Calculated properties

Q: What does DD-r2SCAN + one-dimensional multiphonon theory with HSE06 coupling give for N incorporated on the O sublattice in α-Al$_2$O$_3$ in R-3c (overall spin moment 0 μB when the defect charge is +1, 1 μB when it is 0) (remark: the spin is unsure; a lower electronic state was found; one vibration describes it poorly; near or past the s-wave limit, so it only shows fast capture; such values missed their lab check badly, and real capture can be far faster)?
A: The direct MPE hole capture cross section at 300 K (initial charge 0) is 2.7e-14 cm².

Task: estimate the HSE06 + one-dimensional multiphonon theory result for a vacancy of In next to interstitial F in bixbyite In2O3 in Ia-3 (on the In site with 6 O neighbours at a mean 2.19 Å, net spin 2 μB at charge 0 and 1 μB at charge -1) (remark: the same atoms are lower as another defect; one charge is never the lowest (negative U); other routes probably dominate; such values missed their lab check badly, and real capture can be far faster).
Answer: direct NMP electron capture cross section, 300 K, charge state 0 9.5e-20 cm², direct NMP electron capture cross section, 150 K, charge state 0 2e-21 cm², direct NMP electron capture cross section, 450 K, charge state 0 4.8e-19 cm², electron capture coefficient C$_n$ at 300 K by direct multiphonon capture, initial charge state 0 2.4e-12 cm³/s and E$_a$ of the electron capture cross section around 300 K, defect initially in charge state 0 0.12 eV

Task: estimate the HSE06 + one-dimensional multiphonon theory result for Mg on Hf's site in HfO2 in Pca21 (net spin 1 μB at charge +1 and 0 μB at charge 0, in a metastable form at charge 0) (remark: the same atoms are lower as another defect; from an extrapolated curve; near or past the s-wave limit, so it only shows fast capture; such values missed their lab check badly, and real capture can be far faster).
Answer: direct MPE hole capture cross section at 300 K (initial charge 0) 2.3e-14 cm², direct MPE hole capture cross section at 150 K (initial charge 0) 3.1e-14 cm², direct MPE hole capture cross section at 450 K (initial charge 0) 1.9e-14 cm², direct multiphonon hole capture coefficient at 300 K for the defect in charge state 0 1.5e-07 cm³/s and activation energy of the hole capture cross section near 300 K for charge state 0 -0.01 eV

Q: What does DD-r2SCAN + one-dimensional multiphonon theory with HSE06 coupling give for Sc on Si's site next to vanadium (V, which isn't a vacancy) on Si's site in 4H-SiC in P63mc (on the quasi-cubic site of Si and the quasi-cubic site of Si, net spin 0 μB at charge 0 and 1 μB at charge -1, in a metastable form at charge 0) (remark: other routes probably dominate; such values missed their lab check badly, and real capture can be far faster)?
A: The direct NMP electron capture cross section, 300 K, charge state 0 is 3.2e-22 cm² and the direct MPE hole capture cross section at 300 K (initial charge -1) is 1.3e-21 cm².

Task: estimate the HISS + one-dimensional multiphonon theory with HSE06 coupling result for Ti incorporated on the Hf sublattice in HfZrO$_4$ in Pc (overall spin moment 1 μB when the defect charge is +1, 0 μB when it is 0) (remark: the same atoms are lower as another defect; the carrier changes its orbital on the way; the host also self-traps holes; from an extrapolated curve; near or past the s-wave limit, so it only shows fast capture; such values missed their lab check badly, and real capture can be far faster).
Answer: direct MPE hole capture cross section at 300 K (initial charge 0) 2e-14 cm²

Q: What does HSE06 + one-dimensional multiphonon theory give for B on Al's site next to a vacancy of N in wurtzite AlN in P63mc (net spin 0 μB at charge +3 and 1 μB at charge +2) (remark: the repulsion is overstated; such values missed their lab check badly, and real capture can be far faster)?
A: The direct MPE hole capture cross section at 300 K (initial charge +2) is 1.6e-21 cm², the direct MPE hole capture cross section at 150 K (initial charge +2) is 4.2e-23 cm², the direct MPE hole capture cross section at 450 K (initial charge +2) is 8e-21 cm², the direct multiphonon hole capture coefficient at 300 K for the defect in charge state +2 is 1.5e-14 cm³/s and the activation energy of the hole capture cross section near 300 K for charge state +2 is 0.11 eV.

Task: estimate the r2SCAN + one-dimensional multiphonon theory with HSE06 coupling result for the complex formed by substitutional Zn and a C interstitial defect in Si (total spin moment of 0 μB in the 0 charge state and 1 μB in the -1 charge state, with a metastable structure in the 0 charge state) (remark: the same atoms are lower as another defect; other routes probably dominate; such values missed their lab check badly, and real capture can be far faster).
Answer: direct NMP electron capture cross section, 300 K, charge state 0 1.1e-19 cm² and direct MPE hole capture cross section at 300 K (initial charge -1) 1.8e-18 cm²

Task: estimate the HISS + one-dimensional multiphonon theory with HSE06 coupling result for the complex formed by Li incorporated on the Zn sublattice and Li incorporated on the Zn sublattice in InGaZnO$_4$ in P2/m (ordered-cation model, N↑ − N↓ equivalent to 1 μB at q = +1 and 0 μB at q = 0) (remark: other routes probably dominate; such values missed their lab check badly, and real capture can be far faster).
Answer: direct NMP electron capture cross section, 300 K, charge state +1 1.1e-21 cm²